DFT results

1. CaCrF5 [C2/c]: r2SCAN+U G-modulus 36 GPa, Young modulus 93 GPa
2. Cu2ZnGeTeS3 [Cm]: DFT-HSE06 theoretical min. direct gap 1.22 eV, calculated density 4.87 g/cc, E_hull (compound itself excluded from the hull) 45 meV per atom
3. Pd5BiSe2 [I4/mmm, No. 139]: DFT-PBEsol resistivity of a square wire of width 8 nm at 300 K 46.6 uOhm cm
4. ottemannite Sn2S3 [Pnma]: r2SCAN+rVV10 compression modulus 30 GPa